{"compound": "La2ZnTi2O8", "space_group": "P-4m2, No. 115", "system": "at 300 K", "method": "r2SCAN", "median vg (heat carriers, lowest-κ direction) [km/s]": 2.2, "median lifetime of the phonons responsible for heat conduction along the hardest heat-flow direction [ps]": 24}
{"compound": "TaRhGe", "space_group": "Pnma, No. 62", "method": "r²SCAN + SOC", "remark": "The undoped crystal's own electrons and holes change the coefficient by 10 μV/K or more up to 10²¹ per cm³ at 300 K, up to 10²¹ at 600 K and up to 10²¹ at 900 K, and the second set's often at heavier doping and lower temperature too. Those values hang on the overlap, and on giving electrons and holes the same relaxation time. HSE06 gives these bands no gap", "intrinsic σ/τ at 300 K [×10¹⁸ per Ω m s]": 39, "intrinsic σ/τ at 600 K [×10¹⁸ per Ω m s]": 43, "intrinsic σ/τ at 900 K [×10¹⁸ per Ω m s]": 48}
{"compound": "sodium tetrachlorocobaltate(II)", "space_group": "Pnma, No. 62", "method": "r²SCAN+U", "Na-projected ⟨ωph⟩ [1/cm]": 147, "Co-projected ⟨ωph⟩ [1/cm]": 176, "Cl-projected ⟨ωph⟩ [1/cm]": 154}
{"compound": "copper barium tin sulfide", "space_group": "P3_121, No. 152", "method": "r2SCAN", "Frohlich constant for electrons": 0.386, "e⁻ polaron binding energy [meV]": 10, "electron-polaron mass m_pol [m_0]": 0.17, "hole Fröhlich parameter αh": 0.862, "polaron binding energy for holes [meV]": 23, "hole effective mass including the polaron correction [m_0]": 0.94}